{"formula": "orthorhombic Ta4BeB3", "sg": "Pmm2", "xc": "r²SCAN", "density [g/cm³]": 13.71, "energy above competing phases [meV/atom]": -11, "cohesive energy [eV/atom]": 7.55, "states at Fermi level [per eV per atom]": 0.21}
{"formula": "orthorhombic HfCoSi", "sg": "Pnma", "xc": "r²SCAN", "density [g/cm³]": 10.25, "energy above competing phases [meV/atom]": -50, "cohesive energy [eV/atom]": 6.06, "states at Fermi level [per eV per atom]": 0.40}
{"formula": "orthorhombic DyIrGe2", "sg": "Immm", "xc": "r2SCAN+rVV10", "density [g/cm³]": 11.13, "energy above competing phases [meV/atom]": -26, "states at Fermi level [per eV per atom]": 0.28}
{"formula": "trigonal BaCa2P2", "sg": "P-3m1", "xc": "r2SCAN+rVV10", "density [g/cm³]": 3.04, "energy above competing phases [meV/atom]": -37, "cohesive energy [eV/atom]": 4.11}
{"formula": "orthorhombic NbNiH3", "sg": "Cmcm", "xc": "r²SCAN", "density [g/cm³]": 7.17, "energy above competing phases [meV/atom]": -3, "cohesive energy [eV/atom]": 3.80, "states at Fermi level [per eV per atom]": 0.26}
{"formula": "trigonal InGeS3", "sg": "P-31m", "xc": "r²SCAN", "density [g/cm³]": 3.98, "energy above competing phases [meV/atom]": 7, "cohesive energy [eV/atom]": 3.59}
{"formula": "HfMoP", "sg": "P-62m", "xc": "r2SCAN+rVV10", "density [g/cm³]": 10.91, "energy above competing phases [meV/atom]": -89, "cohesive energy [eV/atom]": 6.47, "states at Fermi level [per eV per atom]": 0.33}
{"formula": "cubic Eu3Ir4Ge4", "sg": "I-43m", "xc": "r²SCAN", "density [g/cm³]": 11.25, "energy above competing phases [meV/atom]": 9, "cohesive energy [eV/atom]": 5.37, "states at Fermi level [per eV per atom]": 0.81}
{"formula": "orthorhombic InAsO3", "sg": "Pnma", "xc": "r²SCAN", "density [g/cm³]": 6.30, "energy above competing phases [meV/atom]": 43, "cohesive energy [eV/atom]": 4.27}
{"formula": "orthorhombic iron diantimonide", "sg": "Pnnm", "xc": "r²SCAN", "density [g/cm³]": 7.87, "energy above competing phases [meV/atom]": 74, "cohesive energy [eV/atom]": 3.18, "states at Fermi level [per eV per atom]": 0.17, "observed": "density = 8.27 g/cm³ (marcasite, from X-ray cell)"}
{"formula": "cubic ZrCd7", "sg": "Fm-3m", "xc": "r²SCAN", "density [g/cm³]": 8.42, "energy above competing phases [meV/atom]": 52, "cohesive energy [eV/atom]": 1.68, "states at Fermi level [per eV per atom]": 0.50}
{"formula": "ThCr2Si2-type BaCo2As2", "sg": "I4/mmm", "xc": "r²SCAN", "density [g/cm³]": 6.80, "energy above competing phases [meV/atom]": -18, "cohesive energy [eV/atom]": 4.07, "states at Fermi level [per eV per atom]": 0.59}
{"formula": "tetragonal Co2GaAl", "sg": "P4/mmm", "xc": "r²SCAN", "density [g/cm³]": 7.76, "energy above competing phases [meV/atom]": -1, "cohesive energy [eV/atom]": 4.32, "states at Fermi level [per eV per atom]": 0.29}
{"formula": "tetragonal Sr2CuO2Se", "sg": "P4/mmm", "xc": "r²SCAN", "density [g/cm³]": 5.46, "energy above competing phases [meV/atom]": 24, "cohesive energy [eV/atom]": 4.70}
{"formula": "hexagonal BaGdZn2Ge2", "sg": "P6_3/mmc", "xc": "r²SCAN", "density [g/cm³]": 6.57, "energy above competing phases [meV/atom]": 8, "cohesive energy [eV/atom]": 3.45, "states at Fermi level [per eV per atom]": 0.24}
{"formula": "TiSnO4", "sg": "P-421m", "xc": "r²SCAN", "density [g/cm³]": 5.67, "energy above competing phases [meV/atom]": 43, "cohesive energy [eV/atom]": 5.77}